Calculated properties

Al(EtCp) adsorbed on Al-terminated Ni2Al3(10-11) by RPBE//rev-vdW-DF2 (remark: the same calculation in rev-vdW-DF2 missed its lab check) => E_ads (negative if bound) -1.26 eV, formation energy relative to Al(s), CH4(g) and H2(g) 7.45 eV
WF6/hydroxylated m-ZrO2(001), bridging OH density 7.5 nm⁻², molecular adsorption, coverage 0.93 nm⁻² by r2SCAN+rVV10 (remark: not checked against measurements; at best metastable, as a reacted form is lower in r2SCAN+rVV10) => adsorption energy E_ads (negative = exothermic) -1.58 eV
atomic F coadsorbed with a pre-existing Cl adlayer (3.9 atoms nm⁻²) on Si-terminated TaSi2(10-12), A = 1.53 nm² by RPBE//rev-vdW-DF2 (remark: the same calculation in rev-vdW-DF2 missed its lab check on clean surfaces) => E_ads (negative if bound) -4.72 eV, change in adsorption energy relative to the clean surface (positive = weaker binding) -0.02 eV
NH2 adsorbed on amorphous Ta2O5 with 4.7 OH per nm², coverage 0.79 per nm², intact by RPBE-D3//r2SCAN+rVV10 (remark: not checked against measurements; one small patch, and a learned potential made the glass; the surface is metastable, as it has a lower form; at best metastable, as a reacted form is lower in r2SCAN+rVV10) => adsorption energy E_ads (negative = exothermic) -0.90 eV
ZrCp2Cl2 adsorbed on Al-terminated D023-ZrAl3(110) by RPBE//rev-vdW-DF2 (remark: the same calculation in rev-vdW-DF2 missed its lab check) => E_ads (negative if bound) -0.01 eV, E_form using solid Zr and CH4, HCl and H2 gases as references 8.26 eV
MoOCl4 adsorbed on Mo(110) precovered with 10.7 CO per nm², 1.12 nm² cell by RPBE//rev-vdW-DF2 (remark: the same calculation in rev-vdW-DF2 missed its lab check on clean surfaces; a pose with a barely broken bond is lower; an adsorbed state may be short-lived; it may split as it lands) => E_ads (negative if bound) 0.15 eV
HBr on Si(111) whose top Si atoms each carry one F, molecular adsorption, coverage 0.87 nm⁻² by rev-vdW-DF2//r2SCAN+rVV10 (remark: not checked against measurements; an idealized termination) => adsorption energy E_ads (negative = exothermic) -0.10 eV
Ti(OiPr)4 adsorbed on chlorinated rutile TiO2(110), with 2.6 terminal Cl and 2.6 bridging Cl per nm², molecular adsorption, coverage 0.44 nm⁻² by ωB97M-V//r2SCAN+rVV10 (remark: not checked against measurements; partly dissociated, with a bond stretched by over 18%; depends on the slab's thickness; a bond of the surface opens) => adsorption energy E_ads (negative = exothermic) -1.92 eV
adsorbed WF6 on bare amorphous HfO2, molecular adsorption, coverage 0.84 nm⁻² by HSE06-D3//r2SCAN+rVV10 (remark: not checked against measurements; one small patch, and a learned potential made the glass; at best metastable, as a reacted form is lower in r2SCAN+rVV10; a bond of the surface opens) => adsorption energy E_ads (negative = exothermic) -2.72 eV
Mo((CH3)3CN)2(N(CH3)2)2 adsorbed on Si-terminated tetragonal MoSi2(112) precovered with 3.6 I per nm², 1.65 nm² cell by optB88-vdW//rev-vdW-DF2 (remark: the same calculation in rev-vdW-DF2 missed its lab check on clean surfaces) => E_ads (negative if bound) -2.85 eV
Ir(EtCp)(chd) adsorbed on Ir(111) precovered with 5.6 NH per nm², 1.61 nm² cell, chd: 1,3-cyclohexadiene by r2SCAN+rVV10//rev-vdW-DF2 (remark: the same calculation in rev-vdW-DF2 missed its lab check on clean surfaces; the layer rearranges into a lower form than its reference; the search may have missed a lower arrangement of the layer) => E_ads (negative if bound) -1.04 eV
WOF4 adsorbed on (112)-oriented, Si-terminated tetragonal WSi2 after prior adsorption of 6.4 Cl atoms/nm², A = 1.24 nm² by optB88-vdW//rev-vdW-DF2 (remark: the same calculation in rev-vdW-DF2 missed its lab check on clean surfaces; the surface itself rearranges; the layer has a lower arrangement that the search missed; may include a further rebuilding of the surface) => E_ads (negative if bound) -0.65 eV